Computed values

Within hybrid DFT (HSE06), CsTbO2 in P63/mmc (remark: 4f levels left out) is found to have a calculated band gap of 4.21 eV.

CrVO3 in R3c was studied in r2SCAN+U (remark: without scattering by spins), where its r2SCAN+U phonon thermal conductivity in the a direction at 300 K from Boltzmann transport theory equals 28.06 W m⁻¹ K⁻¹, its κ_lat,b (300 K, BTE, r²SCAN+U) equals 28.06 W m⁻¹ K⁻¹, its r²SCAN+U Boltzmann transport lattice thermal conductivity κ_lat along [001] at 300 K equals 30.86 W m⁻¹ K⁻¹, its phonon thermal conductivity κph in the direction where it is highest, from the Boltzmann equation with r2SCAN+U at 300 K equals 30.86 W m⁻¹ K⁻¹ and its average lattice thermal conductivity of the isotopically pure crystal at 300 K (BTE, r2SCAN+U) equals 29.13 W m⁻¹ K⁻¹.

Within phonons alone in r2SCAN, at 300 K, Y2Si in Cmcm is found to have a r2SCAN electron mean free path at 300 K, including any spin-orbit correction of 10.0 nm and a phonon contribution to the electrical resistivity at 300 K at the r2SCAN level, with any spin-orbit coupling (SOC) correction included of 61.30 uOhm cm.

Within r2SCAN, with HSE06's ε∞, CdMn2SnO6 in R3 is found to have a static dielectric constant κ of 16.4.

Within G0W0@r2SCAN, CdNbO3Cl in Pnma is found to have a G₀W₀ onset energy for fast impact ionization by hot electrons of 8.74 eV, a hole energy at the onset of rapid impact ionization from G₀W₀ of 14.1 eV, a hot-electron lifetime 15 eV above the conduction band edge (G0W0) of 1.08 fs and a calculated Eg (G0W0, as used in the ionization rates) of 5.46 eV.

Cu3VTe2S2 in Cmm2 was studied in hybrid DFT (HSE06), where its calculated band gap equals 1.24 eV.

Within r2SCAN+D4, La4Rh2Br3 in P-3m1 is found to have a calculated density of 6.07 g/cm³, an E_compound − E_competing phases of 36 meV atom⁻¹ and a density of states at the Fermi energy of 0.56 per eV per atom.

NaAlSi2N4 in I-4 was studied in DFT (r2SCAN), where its bulk modulus K equals 201 GPa.

Within hybrid DFT (HSE06), strontium pyroantimonate weberite is found to have a calculated min. direct gap of 3.74 eV, a calculated density of 5.90 g/cm³ and an E_compound − E_competing phases of -42 meV atom⁻¹.

Within DFT (r2SCAN), the (0 1 -1) surface plane of Cu2InAlSeS3 in P1 is found to have a surface energy γ of 0.52 J m-2.

Y10Sn3Te3 in P-62m was studied in DFT (r2SCAN), where its mean atomic volume equals 27.9 Å³ per atom.

Within DFT (r2SCAN), Li2MgTiO4 in I-4m2 is found to have a calculated density of 3.51 g/cm³, an E_compound − E_competing phases of 28 meV atom⁻¹ and an E_coh per atom of 5.48 eV atom⁻¹.

Within rev-vdW-DF2, Sr2In2S5 in P-3m1 is found to have a mean atomic volume of 27.2 Å³ per atom.

Within DFT (r2SCAN), ZrFe3Si2 in Pmmn is found to have a rigidity modulus of 72 GPa and an elastic modulus (E) of 186 GPa.

The (10-1) surface of NiP2O6 in C2/c was studied in r2SCAN+U, where its surface energy γ equals 0.88 J m-2.

The (60-1) surface of VO2(B) in C2/m was studied in DFT (r2SCAN), where its work function equals 4.99 eV. When VO2 (P21/c) is measured, the work function is 4.81 eV.

Sr4N2Cl5 in Immm was studied in DFT (r2SCAN), where its energy of the first peak relative to the first inflection point equals 0.4 eV.

Within DD-r2SCANH, Sm2Sn2O7 in Fd-3m (remark: 4f levels left out) is found to have a calculated band gap of 5.62 eV.

Within Boltzmann equation in PET-OMat, on a structure that the potential relaxed and DFT didn't, NiHfBr6 in R3 (temperature: 300) (remark: without scattering by spins) is found to have an average lattice thermal conductivity at 300 K from the Boltzmann transport equation with a machine-learned potential of 1.33 W m⁻¹ K⁻¹, a largest eigenvalue of the κl tensor at 300 K (MLIP + BTE) of 1.93 W m⁻¹ K⁻¹ and an average lattice thermal conductivity without isotope scattering at 300 K from the Boltzmann transport equation with a machine-learned interatomic potential of 1.33 W m⁻¹ K⁻¹.

Within DFT (r2SCAN), the (10-17) surface plane of Mg2InSbO6 in R3 (remark: may be polar) is found to have a surface energy γ of 1.33 J m-2.

Within r2SCAN+rVV10, from the optical spectrum, Zr5Sn3Si in P63/mcm is found to have a free-carrier plasma energy of 2.85 eV.

Within perturbation theory for phonon-assisted absorption (PBEsol, moved to HSE06's band edges), zincblende Ge0.5Si0.5 in F-43m is found to have an indirect (phonon-assisted) absorption coefficient 0.2 eV above the bandgap at 300 K of 58.1 per cm and an indirect (phonon-assisted) absorption coefficient 0.2 eV above the bandgap at 10 K of 22.7 per cm.

Within r2SCAN+rVV10, the (0 0 1) surface plane of CuZn2InSe4 in I-42m is found to have a surface energy γ of 0.68 J m-2.

SbAsTe3 in C2/m was studied in QSGW, where its calculated band gap equals 0.51 eV.

The (02-21) surface plane of Zn2Fe3CrO8 in R-3m was studied in r2SCAN+U (remark: may be polar), where its surface energy γ equals 1.50 J m-2.

In3PS3 in Pmn21 was studied in DFT (r2SCAN), where its mean atomic volume equals 27.0 Å³ per atom.

Ba2NpO5 in C2/c was studied in DFT (r2SCAN), where its bulk modulus K equals 91 GPa.

pyrite-type lead dioxide in Pa-3 was studied in DFT (r2SCAN), where its enthalpy of formation equals -0.92 eV atom⁻¹. Experimentally, PbO2 (tetragonal, P42/mnm) has a formation enthalpy of -277.4 kJ/mol (298 K).

Within DFT (r2SCAN), ZrTaC2 in R-3m is found to have a charge-current spin polarization Pj (majority spin positive) of 0.00 %, a minimum plasma frequency over all directions of 6.06 eV, a largest principal value of the plasma frequency tensor of 6.60 eV, a product of bulk resistivity and electron mean free path of 10.6 10⁻¹⁶ Ω m², a product of bulk resistivity and mean free path along the most favourable axis of 9.6 10⁻¹⁶ Ω m² and a ρλ figure of merit along the least favorable axis of 11.1 10⁻¹⁶ Ω m².

Rb2HgAsI6 in Fm-3m was studied in r2SCAN+rVV10, where its magnetization M equals 0.00 μB per atom.

Within r2SCAN+rVV10, the (1 1 0) surface plane of monoclinic dinitrogen tetroxide is found to have a surface energy γ of 0.16 J m-2.

Within r2SCANh, of the electrons alone, at long wavelengths, TiGe2O6 in P42/mnm is found to have a birefringence of 0.147 and a refractive index (RI) of 2.155.